Calculated properties

## BN (F-43m), Mg on B's site next to interstitial H, charge +1, spin 1/2, about Cs symmetry, nucleus: B with 4 N at 1.52 to 1.57 Å, 1.52 Å from the atom with the most spin
HSE06 results
remark: probably depends on the cell's size; in a test radical the isotropic part was over 25% off the all-electron value
a_iso(¹¹B): -15.2 MHz
b(¹¹B) (A∥ = a + 2b): -1.13 MHz

## unpassivated Ge(100) p(2×2) surface with buckled dimers, reaction AlMe2* → AlMe* + Me* (further dissociation; following AlMe3 → AlMe2* + Me*; the grafted Al is bonded to two Ge of the surface), 1.28 nm² cell
RPBE//r2SCAN+rVV10 results
remark: not checked against measurements
reaction energy (ΔE_rxn): -0.03 eV
ΔE_rxn, product at the best site found: -0.30 eV

## CdSe (F-43m, no. 216), (100) cleavage, cut between atomic planes 1.53 Å apart, with Se outermost on one side and Cd on the other
HSE06 on r2SCAN geometries results
remark: not checked against measurements; may depend on the slab's thickness
relaxed work of separation W_sep in the 1×1 surface cell (both surfaces combined): 2.82 J m⁻²

## β-Si3N4(10-10) terminated by 4.5 NH2 and 4.5 NH per nm², after substitution of 3.0 NH2 per nm² by Cl, 1.32 nm² cell
r2SCAN+rVV10 results
mean net atomic charge (Bader) before modification, surface Si that gains 1 added Cl neighbors: 3.21 e
mean net atomic charge (Bader) after modification, surface Si with 1 added Cl neighbors: 3.17 e
pre-modification average Si–N back-bond distance (bonds that remain unbroken) at surface Si sites that bind 1 added Cl: 1.733 Å
d_bb(Si–N), mean over intact back bonds, after modification, surface Si bonded to 1 added Cl: 1.720 Å

## In-Ga-Zn oxide (amorphous, 10:1:1 metal atomic ratio), O atom (neighbours In at 2.11 Å (which has 5 O), In at 2.17 Å (5 O), In at 2.17 Å (6 O), In at 2.18 Å (6 O)), defect-free, quenched sample 6, 1 eV broadening, energy scale calibrated to ZnO's measured peak
r2SCAN with a full core hole results
remark: not checked against measurements; a learned potential made the glass
σ_peak (O K-edge absorption, 1st of 4 peaks): 1.14 Mb
O K-edge XAS peak cross-section (peak 2 of 4): 0.71 Mb
photoabsorption cross-section σ at the 3rd of 4 O K-edge peaks: 0.73 Mb
O K-edge XAS peak cross-section (peak 4 of 4): 0.33 Mb

## indium gallium oxide (amorphous, 1 In per 2 Ga), O atom (bonded to 2 In and 1 Ga; 2.92 Å from the defect) at an O vacancy holding two H (charge 0; as two H on metals; the missing O was bonded to 3 Ga; nearest metals Ga at 1.9 Å, Ga at 2.3 Å, Ga at 2.7 Å, Ga at 3.0 Å and Ga at 3.3 Å)
LAK on r2SCAN geometries results
remark: such values missed their lab check; a learned potential made the glass; includes a lasting rearrangement of the glass
NQCC C_Q for ¹⁷O: 4.47 MHz

## V_O–2F complex near the HfSiO4/Si(001) interface, 0.4 Å into the amorphous HfSiO4 from interface 1, the upper (001) face of Si against HfSiO4
r2SCAN results
remark: one site in one model; not checked against measurements
binding energy against dissociation into 2 free F atoms (positive = bound), with charge 0 conserved: 10.66 eV
binding energy of 2 F atoms with respect to free atoms, positive for bound, Fermi level at the Si valence-band edge: 10.66 eV
binding energy relative to 2 atomic F (positive if bound), Fermi level at the center of the Si bandgap: 10.66 eV
energy to remove 2 F atoms to the free-atom limit, Fermi level at the bottom of the Si conduction band: 10.66 eV

## CH3CH2OH(a) → CH3CH2O(a) + H(a) on Ir(111) precovered with 1.9 hexafluoroacetylacetonato ligands/nm², 1.61 nm² cell, hfac: hexafluoroacetylacetonate
r2SCAN+rVV10//rev-vdW-DF2 results
remark: the same calculation in rev-vdW-DF2 missed its lab check on clean surfaces' barriers; the clean surface's cell may differ in width
ΔE_a,app (covered − clean), with gas-phase reference states: -0.01 eV

## reaction Co(iPr-amd)2(g) → Co(s) + 3/2 HiPr-amd(g) + 1/2 CH3CH(CH3)NCCH2(g) + 1/2 CH3CN(g) + 1/4 C2H4(g), HiPr-amd: N,N'-diisopropylacetamidine, iPr-amd: N,N'-diisopropylacetamidinate
r2SCAN+rVV10//rev-vdW-DF2 results
remark: this method missed its lab check, putting depositions too far uphill
reaction energy without zero-point or thermal corrections: 0.85 eV
reaction free energy at 200 °C with each gas at 1 bar: -0.85 eV
reaction free energy at 300 °C with each gas at 1 bar: -1.18 eV
reaction free energy at 400 °C with each gas at 1 bar: -1.51 eV

## acid hydrolysis of the Si–O bond in the SiO2 cluster model SiF3-OSi(OH)3 by aqueous H3O⁺, 1 further explicit water, etchant at 1 mol/L, an alternative to the lowest path found, associative path
LC-ωPBE-D3(BJ)/SMD//B3LYP-D4 results
remark: this method missed its lab check; with so few waters the barrier may be far off
ΔG‡(25 °C, largest rise from reactants or any earlier minimum): 106.4 kJ/mol

## zinc-blende-type GaN alloyed with Mg and W at cation fractions of 37.5% and 12.5%, respectively, stress-free, one quasi-random Ga24Mg18W6N48 cell
HSE06 on r2SCAN+rVV10 geometries results
remark: not checked against measurements
ΔE relative to wurtzite: -27.6 meV per formula unit

## Cl/Rh(100) with 7.0 Cl atoms nm⁻² adsorbed on the originally clean surface, reaction 1/2 Cl2(g) → Cl(surface), 1.15 nm² cell
rev-vdW-DF2//r2SCAN+rVV10 results
remark: r2SCAN+rVV10 missed its lab check; r2SCAN+rVV10's magnetism here may be an artefact
avg. reaction energy, zero to current coverage: -2.12 eV
ΔE_r averaged over the coverage interval starting at 3.5 nm⁻² and ending at this coverage: -1.88 eV

## rutile-structured TiO2 with Ti-site co-substitution of 1 La and 1 Sb per 16-f.u. supercell, lowest arrangement found, stress-free, space group P1, the ideal rutile cell's axes a ≤ b
PBEsol results
remark: not checked against measurements; the rutile cell is partly reconstructed; the rutile cell can't hold a distortion that may lower it
lattice parameter along the a axis: 4.638 Å
b lattice parameter: 4.641 Å
lattice parameter c: 3.022 Å
cell volume divided by the number of formula units: 32.53 Å³
maximum angular distortion of the unit cell from 90°: 0.6 °

## hydroxylated hexagonal-phase La2O3 (0001) (OH coverage = 10.0 nm⁻²), reaction O-H* + TiCl4 → O-TiCl3* + HCl (first ligand exchange), 1.20 nm² cell
HSE06-D3(BJ)//r2SCAN+rVV10 results
remark: not checked against measurements; other bonds change too
adsorption energy before reaction (negative if bound): -3.96 eV

## adsorbate cyclo[C(CH2)CHCHCHCH] on a HfN(100) slab with Hf and N both in the terminating layer
rev-vdW-DF2 results
remark: this method missed its lab check on binding energies
free energy of adsorption with harmonic vibrational contributions at 200 °C and 10 Pa: -1.97 eV
free energy of adsorption with harmonic vibrational contributions at 300 °C and 10 Pa: -1.69 eV
free energy of adsorption with harmonic vibrational contributions at 400 °C and 10 Pa: -1.43 eV

## ZrBr adsorbed on Al-terminated D023-ZrAl3(110)
rev-vdW-DF2 results
net atoms-in-molecules (AIM) charge of the adsorbate: 0.49 e
adsorbate-induced work function change, one adsorbate per 1.47 nm²: 0.54 eV
highest-frequency harmonic mode of the adsorbate: 281 cm^-1

## gallium zinc oxide (amorphous, 5 Ga per 1 Zn), O atom (neighbours Ga at 1.83 Å (which has 4 O), Ga at 1.89 Å (5 O), Ga at 1.93 Å (3 O); 3.0 Å from the defect) at an O vacancy (charge 0; the missing O was bonded to 3 Ga; nearest metals Ga at 1.5 Å, Ga at 1.6 Å, Ga at 2.3 Å, Ga at 3.4 Å and Ga at 3.4 Å)
LAK with a full core hole on r2SCAN geometries results
remark: such values missed their lab check; a learned potential made the glass
O K-edge NEXAFS onset shift referenced to the same atom without the defect: -0.21 eV
O K-edge XAS centroid shift vs. the same atom in the defect-free structure: 0.05 eV

## Al diffusion along the Σ7 (111) twist grain boundary in fcc Cu
r2SCAN results
remark: this method missed its lab check
energy of Al in the substitutional position above its ground-state configuration there: 0.00 eV
energy of the Al_Cu–V_Cu pair relative to the most stable Al state there: 0.56 eV

## aqueous OH⁻ etching of the Si–Si bond in SiH2(NH2)-SiH3, a cluster model of Si-rich nitride, 3 further explicit waters, etchant at 1 mol/L, associative path
ωB97M-V/SMD//B3LYP-D4 results
remark: this method missed its lab check
gas-phase electronic component of the free-energy barrier at 25 °C: -49.5 kJ/mol
contribution of implicit solvation to the free energy of activation at 25 °C: 35.3 kJ/mol
ZPE correction to the activation free energy at 25 °C: 1.9 kJ/mol
thermal enthalpy term in the activation free energy at 25 °C: -1.3 kJ/mol
ΔG‡ − ΔH‡ at 25 °C (entropic term, −TΔS‡): 51.3 kJ/mol

## elementary step N2O* → NO* + N* on the Ru(0001) surface precovered by 1.9 chd nm⁻², 1.59 nm² cell, chd: 1,3-cyclohexadiene
optB88-vdW//rev-vdW-DF2 results
remark: the same calculation in rev-vdW-DF2 missed its lab check on clean surfaces' barriers
activation energy (E_a) relative to the adsorbed reactant state: 0.14 eV
activation energy of the reverse reaction from the separately adsorbed products: 2.13 eV
transition-state energy referenced to the vapour-phase reactant: -1.39 eV

## the aqueous cleavage of the Ge-Ge bond of GeH2(GeH3)-GeH3 (a cluster model of germanium) by HF2⁻, 6 further explicit waters, etchant at 1 mol/L, direct path with no adduct
ωB97M-V/C-PCM//B3LYP-D4 results
remark: this method missed its lab check; no saddle was found, so a constrained structure stands in for it
relative Gibbs energy of transition state 1 with respect to the separated reactants, Ge-F bond forming, Ge-Ge bond breaking and 2 H transfers, at 25 °C: 165.2 kJ/mol

## gaseous Hf(NHMe)4, name: tetrakis(methylamido)hafnium
binary-encounter-Bethe (BEB) theory on G0W0 levels//ωB97X-D3(BJ) results
remark: not checked against measurements
total electron impact ionisation cross-section at 70 eV: 29.0 Å²
total electron impact ionisation cross-section at 100 eV: 28.1 Å²
total electron impact ionisation cross-section at 200 eV: 22.2 Å²
total electron impact ionisation cross-section at 500 eV: 13.0 Å²
total electron impact ionisation cross-section at 1000 eV: 7.86 Å²

## regular Si-Ge bond near the interface of SiO2 on Ge(001), 0.2 Å into the amorphous SiO2 from interface 2, total charge 0, reaction: Si-Ge + H2O → Si-OH + H-Ge
RPBE results
remark: one path at one site in one model; not checked against measurements
initial-state energy, E_IS, with the lone neutral site and H2O in the gas phase as the energy zero: 0.49 eV
transition-state energy relative to the isolated neutral site and gas-phase H2O: 1.39 eV
formation energy of the final state from the neutral site and gas-phase H2O: 0.59 eV

## clean rutile GeO2(110) slab, ordered monolayer of the amine C8H19N (R-NH2 → RNH2*, R = octyl), 3.74 molecules per nm², 2 per cell
BEEF-vdW on rev-vdW-DF2 geometries results
remark: not checked against measurements; sensitive to the slab's thickness
SAM formation energy per molecule vs the unfunctionalized surface and gas-phase precursor (negative if exothermic): -1.57 eV

## zinc-blende InP (F-43m, no. 216), C atom occupying an In lattice site, charge -1, C relaxed off the site
HSE06 results
remark: rough, as its electronic state depends on the k-points
on-site force constant of C along the softest direction: 3.7 eV/Å²
intermediate principal value of the onsite force-constant tensor Φ_ii of the carbon atom: 21.4 eV/Å²
on-site spring constant k_max of carbon in the direction of greatest stiffness: 21.4 eV/Å²

## Zr2Si (I4/mcm), randomly placed Si atoms on Zr sites, 6.2 per 100 lattice sites, or 9% of the Zr sites, atoms at rest, averaged over directions
r2SCAN + Kubo-Greenwood on PBEsol geometries results
ρ_res: 116 μΩ-cm
residual resistivity per unit defect concentration: 19 μΩ cm per % of sites

## indium gallium oxide (amorphous, 1 In per 5 Ga), O atom (bonded to 1 In and 2 Ga; 3.31 Å from the defect) at an O vacancy (charge 0; the missing O was bonded to 3 Ga; nearest metals Ga at 1.5 Å, Ga at 1.7 Å, Ga at 1.9 Å, Ga at 3.6 Å and Ga at 3.6 Å)
LAK on r2SCAN geometries results
remark: such values missed their lab check; a learned potential made the glass
NQCC C_Q for ¹⁷O: 5.45 MHz

## zircon (ZrSiO4), Ni interstitial defect
DD-RSH-CAM results
Ni–O nearest-neighbour bond length for charge +3: 1.80 Å
Ni–O nearest-neighbour bond length for charge +2: 1.92 Å
Ni–O nearest-neighbour bond length for charge +1: 1.91 Å
Ni–O nearest-neighbour bond length for charge -1: 1.97 Å
Ni–O nearest-neighbour bond length for charge -2: 1.96 Å

## HfO2 (Pca21, no. 29), Mg atom occupying a Hf lattice site complexed with a Ti atom occupying a Hf lattice site, charge -1, spin 1/2, about C1 symmetry, nucleus: Hf with 7 O at 2.02 to 2.25 Å, 2.25 Å from the atom with the most spin
PBEsol on HSE06 geometries results
remark: this charge is never the stable one; the electron may be partly the host's own
spin density integrated over the atom's Voronoi cell: -0.008 electrons

## gaseous Co(CH3)(CO)3
ωB97X-D3(BJ) results
dipole moment μ: 0.54 D

## the aqueous cleavage of the Ge-Si bond of GeH3-SiH3 (a cluster model of SiGe) by acid hydrolysis with H3O⁺, 3 further explicit waters, etchant at 1 mol/L, an alternative to the lowest path found, dissociative path
ωB97M-V/C-PCM//B3LYP-D4 results
remark: this method missed its lab check; rough, as a constrained structure stands in for a saddle; ωB97M-V's barriers for Ge and SiGe are far above those from measured etch rates
ΔG‡(25 °C, largest rise from reactants or any earlier minimum): 212.6 kJ/mol

## solid Fe(C5H4I)(C5H5) (C5H4I has SMILES Ic1cc[cH-]c1), molecular crystal, space group Pc, 4 formula units per primitive cell
rev-vdW-DF2 results
average Fe-C bond distance: 2.034 Å
shortest C···H contact between neighbouring molecules: 2.55 Å
minimum intermolecular C–C distance: 3.24 Å
minimum intermolecular I–I distance: 3.86 Å
shortest Fe···C contact between neighbouring molecules: 4.23 Å